strontium aluminum niobium oxide (Sr2AlNbO6) [Fm-3m, No. 225] was studied in DFT (r2SCAN), where its atomic volume equals 11.8 Å^3/atom.